Compound  Space group  Theory  Remark  Result
YHSe  P63/mmc  r2SCAN  -  magnetic moment per atom 0.0 μ_B/atom
Pnma GdScO3(110) on P21 Te2O5(001)  -  r²SCAN+rVV10 with HSE06 band edges  4f levels left out  valence band offset Ev(GdScO3) − Ev(Te2O5) 0.448 eV; conduction band offset Ec(GdScO3) − Ec(Te2O5) 3.40 eV